{"formula": "CdMnSeTe", "sg": "R3m", "case": "-1% strain applied along the [0001] axis", "xc": "DFT-LDA", "remark": "not the ground state", "electron effective mass [electron masses]": 0.70}
{"formula": "GeScSbTe4", "sg": "I-4m2", "xc": "PET-OMat-S (machine-learned potential)", "formation energy [eV per atom]": -0.40}
{"formula": "Sr3HfTiO7", "sg": "I4mm", "case": "biaxial ε_∥ = +1.2%, (001) plane", "xc": "DFT (PBEsol)", "theoretical band gap [eV]": 1.81}
{"formula": "LiTaO3", "sg": "Cmcm", "xc": "optB88-vdW", "lowest optical phonon at the zone centre (negative if imaginary) [cm⁻¹]": 39.36}
{"formula": "V7ZnO12", "sg": "P-1", "xc": "r2SCAN meta-GGA", "magnetic moment [μB per atom]": 0.15}
{"formula": "1T-titanium diselenide", "xc": "optB88-vdW", "remark": "without LO-TO splitting", "highest zone-center phonon [cm⁻¹]": 284}
{"formula": "HfWN2", "sg": "P-6", "xc": "DFT (PBEsol)", "volume [Å³ per atom]": 11.3}
{"formula": "Zr2NbN3", "sg": "P-6m2", "xc": "DFT (PBEsol)", "theoretical band gap [eV]": 0.00}
{"formula": "SnSiO4", "sg": "I-4m2", "xc": "DFT (PBE)", "bulk modulus [GPa]": 160}
{"formula": "Y2CdZrO6", "sg": "P21/c", "xc": "DFT (PBE)", "lattice constant a [Å]": 9.149, "lattice constant b [Å]": 5.375, "lattice constant c [Å]": 5.753, "density [g/cm³]": 5.606, "mean distance to the nearest neighbour [Å]": 2.158, "β of the conventional cell [°]": 91.20}
{"formula": "Mo3W5N8", "sg": "C2/m", "case": "-1.2% strain applied along the [001] axis", "xc": "DFT (PBE)", "longest distance from N to its first shell of neighbours [Å]": 2.201, "mean transverse strain [%]": 0.339}
{"formula": "PZT 50/50", "sg": "Amm2", "xc": "r2SCAN meta-GGA", "volume [Å³ per atom]": 13.8}